Calculated properties

TiNbGe2Si2 (space group C2), (100) surface plane, d_slab = 8.5 Å by DFT-PBEsol → workfunction 4.35 eV
ScTaC2 (space group R-3m), (11-20) surface plane, d_slab = 7.9 Å by DFT-PBE → workfunction 3.94 eV
InGaO2 (space group P3m1), freestanding sheet, 1L nanosheet by DFT (LDA) (remark: doubtful) → workfunction 4.76 eV
YZrCl2, neutral vacancy on the zirconium sublattice in a sheet, calculated in a cell of 36 atoms by DFT-PBE → workfunction 4.72 eV
alpha-Sn, (111) surface plane, film thickness: 15.1 Å, termination: H by PBE+D3(BJ) → workfunction 4.51 eV
rock salt LuS, (110) surface plane, d_slab = 5.6 Å by DFT-PBEsol → workfunction 3.17 eV
TiSe2, scandium-on-titanium substitution in a sheet, 14.3% Sc substitution by DFT-PBEsol → workfunction 5.63 eV
WGeSi (space group I4mm), (100) surface plane, d_slab = 8.1 Å by DFT-r2SCAN → workfunction 4.95 eV
Ir2Cu (space group I4/mcm), (101) surface, 8.8 Å film by PW91 → workfunction 5.07 eV
SnTiSe4, indium-on-tin substitution in a sheet, 16.7% In substitution by DFT-PBEsol → workfunction 5.76 eV
rock salt LaAs (space group Fm-3m), (110) surface plane, d_slab = 15.3 Å by DFT-PBE → workfunction 3.37 eV
GaAlN2 (space group R-3m), (11-20) surface plane, d_slab = 4.4 Å by DFT-PBEsol → workfunction 4.52 eV
bcc Fe, (001) surface plane, d_slab = 9.9 Å by DFT-PBE → workfunction 3.88 eV; vs measured: work function = 4.68 eV (bcc, single crystal, (001) face)
TaSiC2 (space group P3m1), (11-20) surface plane, d_slab = 8.0 Å by DFT-PBEsol → workfunction 4.15 eV
NiB, (001) film, about 9 Å thick, with C for the outermost B by DFT-PBEsol → workfunction 5.33 eV
Nb4CN (space group P21/m), (010) surface plane, d_slab = 4.7 Å by r2SCAN+rVV10 → workfunction 3.60 eV
Hg2AsI (space group R3m), (11-20) surface plane, d_slab = 8.9 Å by AM05 (remark: doubtful) → workfunction 5.07 eV
ZrTiN2 (space group P-6m2), (11-20) surface plane, d_slab = 7.6 Å by DFT-PBEsol → workfunction 3.65 eV
CaAg (space group Cmcm), (001) surface plane, d_slab = 9.4 Å by DFT-PBE → workfunction 3.15 eV
RuNbO4 (space group Cmmm), (100) surface plane, d_slab = 13.0 Å by DFT-PBE → workfunction 5.00 eV
NiAl2 (space group C2/m), (100) surface, 6.3 Å film by DFT-PBEsol → workfunction 4.51 eV
CaBi2 (space group Cmcm), (001) surface, 11.3 Å film by r2SCAN+D3(BJ) → workfunction 3.86 eV
AuCuAl2 (space group P21/m), (001) surface, 18.9 Å film by DFT (LDA) → workfunction 4.45 eV
AuCuAl4 (space group Cmme), (110) surface, 4.4 Å film by DFT (LDA) → workfunction 4.69 eV